DFT results

* the aqueous cleavage of the Si-N bond of Si(OPO(OH)2)(OH)2-NHSiH3 (a cluster model of nitride in phosphoric acid) by water, 3 further explicit waters, in pure water, associative path: ωB97M-V/SMD//B3LYP-D4 (remark: this method missed its lab check) ΔE_elec of the reactant complex vs. separated reactants -74.6 kJ mol⁻¹, relative electronic energy of TS1 (Si–O bond forming, separated reactants = 0) -57.1 kJ mol⁻¹, electronic energy of INT1 (adduct) relative to the isolated reactants -70.9 kJ mol⁻¹, TS2 electronic energy (H transfer, vs. free reactants) -67.0 kJ mol⁻¹, electronic energy of the addition intermediate Int2 relative to the separated-reactant asymptote -92.5 kJ mol⁻¹, electronic energy of the third saddle point (Si-N breaking) relative to the separated-reactant limit -69.3 kJ mol⁻¹
* NH3 attack on SiF3-F with Si–F cleavage in water, 3 additional explicit water molecules, 1 M etchant, associative mechanism: ωB97M-V/SMD//B3LYP-D4 (remark: this method missed its lab check) ΔE_elec of the reactant complex vs. separated reactants -14.7 kJ mol⁻¹, electronic energy of INT1 (adduct) relative to the isolated reactants -135.9 kJ mol⁻¹, electronic energy change from the isolated reactants to transition state 2 (2 transfers of hydrogen) -61.4 kJ mol⁻¹, electronic energy of the addition intermediate Int2 relative to the separated-reactant asymptote -68.5 kJ mol⁻¹, relative electronic energy of TS3 (Si–N bond forming, separated reactants = 0) -44.7 kJ mol⁻¹, electronic energy change from the isolated reactants to intermediate 3 (adduct) -130.8 kJ mol⁻¹
* hydrolysis of the Sc–O bond in the Sc2O3 cluster model Sc(OH)2(H2O)-OSc(OH)2(H2O) by H2O in aqueous solution, 3 extra explicit H2O, pure water, hydrolysis reaction: ωB97M-V/SMD//B3LYP-D4 (remark: this method missed its lab check; includes the metal's uptake of water; the metal may hold too few waters; forms with a further bridge, which can be much lower, were left out) ΔE_elec of the reactant complex vs. separated reactants -126.4 kJ mol⁻¹, TS electronic energy relative to free reactants (Sc-O bond breaking) -79.4 kJ mol⁻¹, Eel(product complex) − Eel(separated reactants) -104.8 kJ mol⁻¹
* aqueous cleavage of the Si-N bond of Si(OSi(OH)3)(OH)2-NHSiH3 (a cluster model of nitride with silica on it) by acid hydrolysis with H3O⁺, 3 additional explicit water molecules, 1 M etchant, associative mechanism: ωB97M-V/SMD//B3LYP-D4 (remark: this method missed its lab check) ΔE_elec of the reactant complex vs. separated reactants -62.8 kJ mol⁻¹, relative electronic energy of TS1 (Si–O bond forming, separated reactants = 0) -52.4 kJ mol⁻¹, electronic energy of INT1 (adduct) relative to the isolated reactants -74.0 kJ mol⁻¹, TS2 electronic energy (H transfer, vs. free reactants) -59.0 kJ mol⁻¹, electronic energy of the addition intermediate Int2 relative to the separated-reactant asymptote -60.8 kJ mol⁻¹, electronic energy of the third saddle point (Si-N breaking) relative to the separated-reactant limit -47.7 kJ mol⁻¹
* the aqueous cleavage of the Si-O bond of SiH2(OH)-OSiH3 (a cluster model of hydrogen silsesquioxane) by H3PO4, 3 further explicit waters, etchant at 1 mol/L, associative path: ωB97M-V/SMD//B3LYP-D4 (remark: this method missed its lab check) ΔE_elec of the reactant complex vs. separated reactants -43.7 kJ mol⁻¹, relative electronic energy of TS1 (Si–O bond forming, separated reactants = 0) -10.0 kJ mol⁻¹, electronic energy of the intermediate (IM, adduct) relative to the separated-reactant asymptote -12.2 kJ mol⁻¹, E_elec(TS2, Si–O breaking and H transfer) − E_elec(separated reactants) 0.3 kJ mol⁻¹, Eel(product complex) − Eel(separated reactants) -33.3 kJ mol⁻¹
* Si-O bond breaking by H2PO4⁻(aq) in SiO2 modeled as a SiF3-OSi(OH)3 cluster, 3 additional explicit water molecules, 1 M etchant, associative mechanism: ωB97M-V/SMD//B3LYP-D4 (remark: this method missed its lab check) ΔE_elec of the reactant complex vs. separated reactants -67.6 kJ mol⁻¹, electronic energy of INT1 (adduct) relative to the isolated reactants -100.3 kJ mol⁻¹, electronic energy at the second saddle point (forming Si···O bond) with the separated reactants taken as zero -79.5 kJ mol⁻¹, electronic energy of the addition intermediate Int2 relative to the separated-reactant asymptote -97.9 kJ mol⁻¹, electronic energy of the third saddle point (H transfer) relative to the separated-reactant limit -80.4 kJ mol⁻¹, electronic energy change from the isolated reactants to intermediate 3 (adduct) -81.7 kJ mol⁻¹
* aqueous cleavage of the Sb-O bond of Sb(OH)2-OSb(OH)2 (a cluster model of the native oxide of a III-V compound of Sb) by HF with H3O⁺, associative mechanism, 3 additional explicit waters, preformed etchant complex at 1 mol/L: ωB97M-V/SMD//B3LYP-D4 (remark: this method missed its lab check) ΔE_elec of the reactant complex vs. separated reactants -64.5 kJ mol⁻¹, electronic energy of INT1 (adduct) relative to the isolated reactants -94.5 kJ mol⁻¹, TS2 electronic energy (H transfer, vs. free reactants) -83.5 kJ mol⁻¹, electronic energy of the addition intermediate Int2 relative to the separated-reactant asymptote -84.8 kJ mol⁻¹, Eel(product complex) − Eel(separated reactants) -89.7 kJ mol⁻¹
* the aqueous cleavage of the Ge-Si bond of Ge(OSiH3)3-SiH3 (a cluster model of SiGe under its native oxide) by HF2⁻, 3 further explicit waters, etchant at 1 mol/L, associative path: ωB97M-V/SMD//B3LYP-D4 (remark: this method missed its lab check) ΔE_elec of the reactant complex vs. separated reactants -32.7 kJ mol⁻¹, electronic energy of the first transition structure (Ge–F formation accompanied by 2 H transfers) measured from the reactants at infinite separation -22.7 kJ mol⁻¹, electronic energy of INT1 (adduct) relative to the isolated reactants -53.9 kJ mol⁻¹, electronic energy of the second transition state relative to the separated reactants (Ge-F forms and H transfer) -5.9 kJ/mol, electronic energy of the addition intermediate Int2 relative to the separated-reactant asymptote -16.7 kJ mol⁻¹, E_elec of the Ge–Si cleavage/H-transfer transition state TS3 relative to the sum of the isolated reactant energies 92.5 kJ mol⁻¹
* the aqueous cleavage of the Al-As bond of AlCl2(H2O)-AsH2 (a cluster model of AlAs) by acid hydrolysis with H3O⁺, 3 further explicit waters, etchant at 1 mol/L, hydrolysis: ωB97M-V/SMD//B3LYP-D4 (remark: this method missed its lab check; includes the metal's uptake of water; the metal may hold too few waters) ΔE_elec of the reactant complex vs. separated reactants -51.0 kJ mol⁻¹, electronic energy of the first transition state relative to the separated reactants (H transfer) -12.4 kJ/mol, electronic energy of the intermediate relative to the separated reactants (with the bond whole and no new group other than water on the metal) -131.4 kJ/mol, Eel(TS2, Al–As cleavage) − Eel(separated reactants) -126.3 kJ mol⁻¹, Eel(product complex) − Eel(separated reactants) -139.3 kJ mol⁻¹
* reaction of the HF2⁻ ion with Ge(SiH3)F2-H (a cluster model of SiGe) in water that breaks the Ge-H bond, 3 additional explicit water molecules, 1 M etchant, associative mechanism: ωB97M-V/SMD//B3LYP-D4 (remark: this method missed its lab check) ΔE_elec of the reactant complex vs. separated reactants -41.5 kJ mol⁻¹, electronic energy of INT1 (adduct) relative to the isolated reactants -53.5 kJ mol⁻¹, electronic energy of the second transition state relative to the separated reactants (Ge-F forms and 2 H transfers) -4.2 kJ/mol, electronic energy of the addition intermediate Int2 relative to the separated-reactant asymptote -6.4 kJ mol⁻¹, electronic energy of the third transition state relative to the separated reactants (Ge-H breaks and H transfer) 43.9 kJ/mol, Eel(product complex) − Eel(separated reactants) -68.7 kJ mol⁻¹
* aqueous cleavage of the Si-O bond of Si(C3H7)(OH)2-OSiH3 (a cluster model of a low-k film or a silane's monolayer) by water, +3 explicit H2O, pure H2O, associative: ωB97M-V/SMD//B3LYP-D4 (remark: this method missed its lab check) ΔE_elec of the reactant complex vs. separated reactants -38.8 kJ mol⁻¹, electronic energy of the first transition structure (Si–O formation accompanied by 2 H transfers) measured from the reactants at infinite separation 45.5 kJ mol⁻¹, electronic energy of the intermediate (IM, adduct) relative to the separated-reactant asymptote 41.5 kJ mol⁻¹, relative electronic energy of TS2 (Si–O scission with 2 H transfers, separated reactants = 0) 54.1 kJ mol⁻¹, Eel(product complex) − Eel(separated reactants) -24.3 kJ mol⁻¹
* cleavage by aqueous HCl of the Sn–N bond in a Sn(OH)3-NHSn(OH)3 cluster modeling the oxidized surface of tin nitride, pathway with the new ligand coordinating to the metal first, 3 additional explicit waters, preformed etchant complex at 1 mol/L: ωB97M-V/SMD//B3LYP-D4 (remark: this method missed its lab check; includes the metal's uptake of water; the metal may hold too few waters; forms with a further bridge, which can be much lower, were left out) ΔE_elec of the reactant complex vs. separated reactants -199.7 kJ mol⁻¹, relative electronic energy of TS1 (Sn–Cl bond forming, separated reactants = 0) -175.8 kJ mol⁻¹, electronic energy, with respect to the isolated reactants, of the intermediate with the bond unbroken and a new group other than H2O bound to the metal centre -222.3 kJ mol⁻¹, Eel(TS2, Sn–N cleavage) − Eel(separated reactants) -163.9 kJ mol⁻¹, Eel(product complex) − Eel(separated reactants) -212.4 kJ mol⁻¹
* aqueous-phase scission of the Si-O linkage by H3PO4 in the Si(OSiH3)(CH3)2-OSiH3 cluster representing a low-κ SiCOH dielectric, microsolvated by 3 additional H2O, c(etchant) = 1 mol/L, direct path without an adduct: ωB97M-V/SMD//B3LYP-D4 (remark: this method missed its lab check) ΔE_elec of the reactant complex vs. separated reactants -40.2 kJ mol⁻¹, electronic energy of the transition state relative to the separated reactants (Si-O forms, Si-O breaks and 4 H transfers) 29.2 kJ/mol, Eel(product complex) − Eel(separated reactants) -42.0 kJ mol⁻¹
* aqueous cleavage of the Si-O bond of Si(OSi(OH)3)2(OH)-OSi(OH)3 (a cluster model of SiO2) by F⁻, 3 additional explicit water molecules, 1 M etchant, associative mechanism: ωB97M-V/SMD//B3LYP-D4 (remark: this method missed its lab check) ΔE_elec of the reactant complex vs. separated reactants -90.6 kJ mol⁻¹, relative electronic energy of TS1 (Si–F bond forming, separated reactants = 0) -65.1 kJ mol⁻¹, electronic energy of the intermediate (IM, adduct) relative to the separated-reactant asymptote -77.4 kJ mol⁻¹, Eel(TS2, Si–O cleavage) − Eel(separated reactants) -44.9 kJ mol⁻¹, Eel(product complex) − Eel(separated reactants) -65.8 kJ mol⁻¹
* aqueous cleavage of the Sb-O bond of Sb(OH)2-OSb(OH)2 (a cluster model of the native oxide of a III-V compound of Sb) by H2O2 (keeping its O-O bond), 3 additional explicit water molecules, 1 M etchant, associative mechanism: ωB97M-V/SMD//B3LYP-D4 (remark: this method missed its lab check) ΔE_elec of the reactant complex vs. separated reactants -47.4 kJ mol⁻¹, electronic energy of the first transition structure (Sb–O formation accompanied by 2 H transfers) measured from the reactants at infinite separation 13.8 kJ mol⁻¹, electronic energy of the intermediate (IM, adduct) relative to the separated-reactant asymptote -31.2 kJ mol⁻¹, Eel(product complex) − Eel(separated reactants) -26.4 kJ mol⁻¹
* aqueous cleavage of the Si-O bond of Si(OH)3-OH by HF with acetic acid, associative mechanism, 3 additional explicit waters, preformed etchant complex at 1 mol/L: ωB97M-V/SMD//B3LYP-D4 (remark: this method missed its lab check) ΔE_elec of the reactant complex vs. separated reactants -47.5 kJ mol⁻¹, relative electronic energy of TS1 (Si–F bond forming, separated reactants = 0) -16.9 kJ mol⁻¹, electronic energy of INT1 (adduct) relative to the isolated reactants -39.5 kJ mol⁻¹, TS2 electronic energy (H transfer, vs. free reactants) -39.3 kJ mol⁻¹, electronic energy of the addition intermediate Int2 relative to the separated-reactant asymptote -58.9 kJ mol⁻¹, electronic energy change from the isolated reactants to intermediate 3 (adduct) -58.7 kJ mol⁻¹
* Mo-O bond breaking by HF(aq) in MoO3 modeled as a MoO2(OH)-OMoO2OH cluster, 3 additional explicit water molecules, 1 M etchant, pathway in which the metal first binds the incoming group: ωB97M-V/SMD//B3LYP-D4 (remark: this method missed its lab check; includes the metal's uptake of water; the metal may hold too few waters; forms with a further bridge, which can be much lower, were left out) ΔE_elec of the reactant complex vs. separated reactants -57.0 kJ mol⁻¹, electronic energy of the first transition state (Mo–F bond formation with hydrogen transfer) with respect to the isolated reactants -41.2 kJ mol⁻¹, electronic energy, with respect to the isolated reactants, of the intermediate with the bond unbroken and a new group other than H2O bound to the metal centre -100.6 kJ mol⁻¹, Eel(TS2, Mo–O cleavage) − Eel(separated reactants) -26.9 kJ mol⁻¹, Eel(product complex) − Eel(separated reactants) -46.9 kJ mol⁻¹
* aqueous cleavage of the Si-O bond of Si(CH2SiH3)(OH)2-OSiH3 (a cluster model of a low-k film or a silane's monolayer) by acid hydrolysis with H3O⁺, 3 additional explicit water molecules, 1 M etchant, associative mechanism: ωB97M-V/SMD//B3LYP-D4 (remark: this method missed its lab check; probably too high, as the hydronium must stay beside the bond) ΔE_elec of the reactant complex vs. separated reactants -36.9 kJ mol⁻¹, electronic energy of the first transition state (Si–O bond formation with hydrogen transfer) with respect to the isolated reactants 33.4 kJ mol⁻¹, electronic energy of the intermediate (IM, adduct) relative to the separated-reactant asymptote 14.4 kJ mol⁻¹, E_elec(TS2, Si–O breaking and H transfer) − E_elec(separated reactants) 23.3 kJ mol⁻¹, Eel(product complex) − Eel(separated reactants) -20.4 kJ mol⁻¹
* wet-etch step in which liquid water breaks the Si-H bond of the silicon model cluster SiH(SiH3)2-H, 1 further explicit water, in pure water, direct path with no adduct: ωB97M-V/SMD//B3LYP-D4 (remark: this method missed its lab check) ΔE_elec of the reactant complex vs. separated reactants -14.3 kJ mol⁻¹, electronic energy of the transition state relative to the separated reactants (Si-O forms, Si-H breaks and 2 H transfers) 126.5 kJ/mol, Eel(product complex) − Eel(separated reactants) -42.2 kJ mol⁻¹
* aqueous cleavage of the Si-O bond of Si(OSiH3)2(SiH3)-OSiH3 (a cluster model of silicon's native oxide) by water (helped by H3PO4), microsolvated by 3 additional H2O, c(etchant) = 1 mol/L, direct path without an adduct: ωB97M-V/SMD//B3LYP-D4 (remark: this method missed its lab check) ΔE_elec of the reactant complex vs. separated reactants -33.1 kJ mol⁻¹, electronic energy of the transition state relative to the separated reactants (Si-O forms, Si-O breaks and 3 H transfers) 27.5 kJ/mol, Eel(product complex) − Eel(separated reactants) -36.1 kJ mol⁻¹
* aqueous cleavage of the Al-O bond of Al(OH)2(H2O)-OSi(OH)3 (a cluster model of a silicate of Al) by two HF, pathway with the new ligand coordinating to the metal first, 3 additional explicit waters, preformed etchant complex at 1 mol/L: ωB97M-V/SMD//B3LYP-D4 (remark: this method missed its lab check; includes the metal's uptake of water; the metal may hold too few waters; forms with a further bridge, which can be much lower, were left out) ΔE_elec of the reactant complex vs. separated reactants -84.5 kJ mol⁻¹, electronic energy of the first transition state (Al–F bond formation with hydrogen transfer) with respect to the isolated reactants -70.8 kJ mol⁻¹, ΔE_elec of Int1 (incoming non-aqua ligand coordinated to the metal, bond not yet cleaved) relative to infinitely separated reactants -148.5 kJ mol⁻¹, electronic energy at the second saddle point (forming Al···F bond) with the separated reactants taken as zero -126.8 kJ mol⁻¹, electronic energy of the second intermediate (bond intact, new non-water ligand on the metal) relative to separated reactants -186.7 kJ mol⁻¹, ΔEel for separated reactants → TS3 (2 H transferred) -127.6 kJ mol⁻¹
* hydrolysis of the Si–Ge bond in the SiGe cluster model SiH2(OH)-Ge(GeH3)3 by H2O in aqueous solution, extra explicit H2O: 3, medium: pure water, mechanism: direct with no adduct: ωB97M-V/SMD//B3LYP-D4 (remark: this method missed its lab check) ΔE_elec of the reactant complex vs. separated reactants -40.3 kJ mol⁻¹, electronic energy of the first transition state relative to the separated reactants (Si-O forms, Si-Ge breaks and H transfer) 27.6 kJ/mol, electronic energy change from the separated reactants to the intermediate in which the bond is broken and the central atom bears a new group -9.2 kJ mol⁻¹, TS2 electronic energy (H transfer, vs. free reactants) 5.3 kJ mol⁻¹, Eel(product complex) − Eel(separated reactants) -110.4 kJ mol⁻¹
* the aqueous cleavage of the Si-O bond of Si(OSiH3)(OH)2-OH (a cluster model of SiO2) by HF, 3 further explicit waters, etchant at 1 mol/L, associative path: ωB97M-V/SMD//B3LYP-D4 (remark: this method missed its lab check) ΔE_elec of the reactant complex vs. separated reactants -36.1 kJ mol⁻¹, electronic energy of the first transition structure (Si–F formation accompanied by 2 H transfers) measured from the reactants at infinite separation -10.8 kJ mol⁻¹, electronic energy of INT1 (adduct) relative to the isolated reactants -34.9 kJ mol⁻¹, TS2 electronic energy (H transfer, vs. free reactants) -11.5 kJ mol⁻¹, electronic energy of the addition intermediate Int2 relative to the separated-reactant asymptote -47.0 kJ mol⁻¹, electronic energy change from the isolated reactants to intermediate 3 (adduct) -46.7 kJ mol⁻¹
* wet-etch step in which aqueous OH⁻ cleaves the Si-Si dimer bond of SiH-Si on the H-capped nine-atom Si(100) cage representing silicon, 3 additional explicit water molecules, 1 M etchant, associative mechanism: ωB97M-V/SMD//B3LYP-D4 (remark: this method missed its lab check) ΔE_elec of the reactant complex vs. separated reactants -24.8 kJ mol⁻¹, relative electronic energy of TS1 (Si–O bond forming, separated reactants = 0) -20.1 kJ mol⁻¹, electronic energy of INT1 (adduct) relative to the isolated reactants -39.7 kJ mol⁻¹, second-transition-state electronic energy ΔE measured from the isolated reactants (Si–Si bond scission) -21.9 kJ mol⁻¹, electronic energy of the second intermediate (bond cleaved, new group on the central atom) relative to the separated reactants -58.8 kJ mol⁻¹, electronic energy of the third saddle point (H transfer) relative to the separated-reactant limit -32.7 kJ mol⁻¹